Calculations on gaseous SiF3Br (name: bromotrifluorosilane) with binary-encounter-Bethe (BEB) theory on G0W0 levels//ωB97X-D3(BJ) (remark: not checked against measurements) yield a k_iz (Maxwellian, T_e = 2 eV) of 7.8e-17 m³/s, a k_iz (Maxwellian, T_e = 3 eV) of 8.9e-16 m³/s, a k_iz (Maxwellian, T_e = 5 eV) of 7.6e-15 m³/s and a k_iz (Maxwellian, T_e = 10 eV) of 4.9e-14 m³/s.
With rev-vdW-DF2, we obtain for the reaction Co(acac)2* → Co(acac)* + acac* on Si-terminated CoSi2(111) precovered with 2.7 acac per nm² (1.49 nm² cell, acac: acetylacetonate) (remark: this method missed its lab check on clean surfaces' barriers; an adsorbed state may be short-lived; the barrier may be far too high, as the path may not begin at the reactant's lowest pose; the layer rearranges into a higher form than its reference, and a lower one may exist; the search may have missed a lower arrangement of the layer) an activation energy from the adsorbed reactant of 1.63 eV.
Calculations on an O atom (bonded to 2 Ga and 1 Zn; 3.60 Å from the defect) at an O vacancy holding two H (charge 0; as two H on metals; the missing O was bonded to 3 Ga; nearest metals Ga at 1.7 Å, Ga at 1.9 Å, Ga at 2.1 Å, Zn at 2.9 Å and Ga at 3.0 Å) in amorphous GaZnO_x (Ga/Zn = 5/1) with HSE06 on r2SCAN geometries (remark: such values missed their lab check; a learned potential made the glass) yield an electric quadrupole coupling constant C_Q of the O-17 nucleus of 5.77 MHz.
With rev-vdW-DF2, we obtain for AlH(acac) adsorbed on Al-terminated NiAl(100) (acac: acetylacetonate) a Bader charge on the adsorbate (net) of -1.67 e, a work function shift on adsorption at 1 adsorbate per 1.0 nm² of -0.33 eV and an upper end of the adsorbate's harmonic vibrational spectrum of 3059 1/cm.
Calculations on a Ga atom (bonded to 1 N at 1.91 Å and 4 O at 1.93 to 2.11 Å; bonded to the added N; 0.9 Å into the amorphous In3GaZn2O8 from the interface) at an O vacancy with added N (charge -1; 0.1 Å into the amorphous In3GaZn2O8 from the interface) in a stack of all-amorphous Al2O3-on-In3GaZn2O8 stack with PBEsol ΔSCF on HSE06 geometries (remark: atoms' shifts narrowly missed their lab check; one small model of the interface) yield a Ga 2p BE shift vs. the same atom without the defect of -0.49 eV, a Ga 2p initial-state shift referenced to the same atom without the defect of -0.32 eV and a Ga 2p ΔBE, final-state part (with defect minus without, same atom) of -0.17 eV.
Calculations on a hafnium-on-aluminum substitution adjacent to a magnesium-on-aluminum substitution in alpha-aluminium oxide (space group R-3c) (charge -1, spin 1/2, about C3 symmetry, nucleus: Hf with 6 O at 2.05 to 2.14 Å, part of the defect and with the most spin) with PBEsol on HSE06 geometries yield a net unpaired spin inside the atomic Voronoi polyhedron of 0.501 electrons.
With DFT-HSE06, we obtain for a germanium-on-aluminum substitution adjacent to a scandium-on-aluminum substitution in 2H-aluminium nitride (most stable geometry for each charge state) (remark: not checked against measurements) a hydrostatic strain-induced shift in formation energy for charge state q = -1 at ΔV/V = -1.5%, with E_F at the valence band maximum of 291 meV, a hydrostatic strain-induced shift in formation energy for charge state q = -1 at ΔV/V = +1.5%, with E_F at the valence band maximum of -288 meV, a ΔE_form (-2% biaxial strain, (001) plane, q = -1, E_F at VBM) of 640 meV, a ΔE_form (+2% biaxial strain, (001) plane, q = -1, E_F at VBM) of -679 meV, a formation energy at -1% strain under [100] uniaxial stress relative to the unstrained crystal, charge state -1, energetically most favourable orientation, Fermi level at the valence band maximum of 110 meV and a formation energy at +1% strain under [100] uniaxial stress relative to the unstrained crystal, charge state -1, energetically most favourable orientation, Fermi level at the valence band maximum of -137 meV.
Calculations on gaseous VOBr2 (name: dibromooxovanadium) with G0W0@ωB97X-D3(BJ)//ωB97X-D3(BJ) (remark: not checked against measurements) yield a vertical ionization energy from occupied level 1 (counted from the HOMO, degenerate levels as one) of 10.7 eV, a vertical ionization energy from occupied level 2 (counted from the HOMO, degenerate levels as one) of 11.0 eV, a vertical ionization energy from occupied level 3 (counted from the HOMO, degenerate levels as one) of 11.5 eV, a vertical ionization energy from occupied level 4 (counted from the HOMO, degenerate levels as one) of 11.6 eV, a vertical ionization energy from occupied level 5 (counted from the HOMO, degenerate levels as one) of 11.6 eV and a vertical ionization energy from occupied level 6 (counted from the HOMO, degenerate levels as one) of 12.2 eV.
Calculations on the reaction Rh(CH2CHCH2)(CO)2* → Rh(CH2CCH2)(CO)2* + H* on Si-terminated MnP-type RhSi(011) (axes b < a < c) precovered with 3.8 CH2CHCH2 per nm² (surface cell area 1.58 nm²) with harmonic transition-state theory on r2SCAN+rVV10//rev-vdW-DF2 (remark: the same calculation in rev-vdW-DF2 missed its lab check on clean surfaces' barriers; the layer has a lower arrangement that the search missed; the surface itself rearranges; the barrier may be too low, as DFT didn't follow the whole path; any barrier to entering the layer is left out; may be too fast, as any rise to the separated fragments isn't counted) yield a log10(s_r) at 300 °C, with s_r the reactive sticking coefficient without blocking by the layer of -2.5.
Calculations on [Cd(C3H3O4)(H2O)5]+ in aqueous media (octahedral, singlet, ligand bound by 1 carboxyl O, protonated at carboxyl O; ligand, in any protonation state: malonate) with ωB97M-V/SMD//B3LYP-D4 with no outer waters yield a partial charge on Cd from IAO population analysis of 1.59 e, an intrinsic atomic orbital charge on the malonate ligand of -0.82 e, an average IAO charge per water ligand of 0.05 e and an IAO charge on the most positive H of 0.432 e.
With rev-vdW-DF2, we obtain for the band of the O-H stretch of OH bonded to Ga (one mode per cell) at the reacting site after the step O-Si(SiCl3)Cl2* + H2O → O-Si(SiCl3)Cl(OH)* + HCl (earlier: Si2Cl6 binds at O-H and loses Cl as HCl; SiCl3 = trichlorosilyl) on amorphous InGaZnO4 with 6.9 OH/nm² (cell area 1.2 nm²) (remark: one small patch, and a learned potential made the glass; the product may have lower forms) an average bond length for the stretching mode of 0.975 Å.
Calculations on CH3CCHC* dissociation to CH2CCHC* + H* on the RuAl(110) surface exposing both Al and Ru with harmonic transition-state theory on rev-vdW-DF2 (remark: this method missed its lab check on barriers) yield a decadic logarithm of the forward rate coefficient in s⁻¹ at 200 °C of 10.1, a decadic logarithm of the forward rate coefficient in s⁻¹ at 300 °C of 10.5, a decadic logarithm of the forward rate coefficient in s⁻¹ at 400 °C of 10.8 and a log10 of the reverse rate constant in s⁻¹ at 300 °C, per site at unit coverages of 8.2.
Calculations on aluminum vacancy near the Al2O3/Al0.25Ga0.75N(0001) interface (Al0.25Ga0.75N (0001) Ga-face against Al2O3, interface 1, 3.4 Å into Al0.25Ga0.75N, site bonded to 4 N) with DFT-HSE06 (remark: one site in one model; this method missed its lab check) yield a Fermi contact coupling of 14N at the atom carrying the most spin, charge state 0 of 10.7 MHz.
With DFT (LDA), we obtain for Y-doped rutile TiO2 with 1 Y replacing Ti and 1 interstitial Li per 16 formula units (lowest-energy config. found, stress = 0, SG P1, ideal rutile axes, a ≤ b) (remark: the same calculation in PBEsol on the r2SCAN+rVV10 structure missed its lab check; the rutile cell can't hold a distortion that may lower it) an optical dielectric constant ε_opt (E ∥ a) of 6.86, a clamped-ion permittivity along the b axis of 6.88 and a high-frequency dielectric constant along c of 8.09.
With DFT-r2SCAN, we obtain for Si_C at the Si core of the vacancy-type Frank partial in carborundum (space group P63mc) (4H, 1/4[0001] Burgers vector, ⟨11-20⟩ line, (0001) fault, lowest core configuration found, one defect per 12.3 Å of dislocation line) (remark: not checked against measurements) a charge transition level ε(+1/0) in the bulk, relative to the VBM of 0.07 eV.
With DFT-HSE06, we obtain for a fluorine-on-nitrogen substitution adjacent to an iron-on-gallium substitution in wurtzite gallium mononitride (space group P63mc) (charge +2, spin 5/2, about Cs symmetry, nucleus: Ga with 4 N at 1.93 to 1.97 Å, 3.1 Å from the atom with the most spin, mean of 2 alike) a ⁶⁹Ga nuclear quadrupole coupling eQV_zz/h of 10.6 MHz, an EFG asymmetry parameter η of 0.49, a net unpaired spin inside the atomic Voronoi polyhedron of 0.009 electrons, a s-orbital spin population in the atom's PAW sphere of 0.001 electrons, a l = 1 component of the spin population in the atom's PAW sphere of 0.005 electrons and a d contribution to the site's PAW-sphere spin magnetisation of 0.004 electrons.